Simulation summary

compound  case  method  remark  shortest distance from the molecule's N to the surface's Al [Å]  net Bader charge of the adsorbed molecule [e]
OH-terminated amorphous Al2O3 (7.2 OH nm⁻²)  (ethylcyclopentadienyl)(pyrrolyl)ruthenium adsorbed, 1.11 nm² supercell  r²SCAN+rVV10  one patch of a glass that a learned potential made; the slab has a lower form  2.01  0.02